Calculated properties

r2SCAN meta-GGA predicts that (100) cleavage with Mn replacing Mo atoms at the fracture plane in Mo (molybdenum) [Im-3m] (Mn coverage 2.52 atoms nm⁻² or 1 per 4 primitive 1×1 cells, no net cell charge, cleavage through a 1.58 Å interlayer gap) (remark: r2SCAN probably overstates the clean faces' magnetism) has a largest magnetic moment on any atom after complete rigid separation of 3.96 μ_B. r2SCAN meta-GGA predicts that a suspended 0.94 nm diameter [100]-oriented nanowire of Al3Zr (zirconium trialuminide) [I4/mmm] (D0₂₃-type, 16 atoms per period along the axis, Al12Zr4) (remark: magnetic here, unlike the bulk, perhaps spuriously; its moments gain little, and may vanish with more k-points) has a highest atom-resolved magnetic moment of 0.12 μ_B, a min. on-site moment μ_min (negative if antiparallel to μ_max) of -0.01 μ_B and a net magnetic moment per 16-atom cell (sum of atomic moments) of 0.36 μ_B.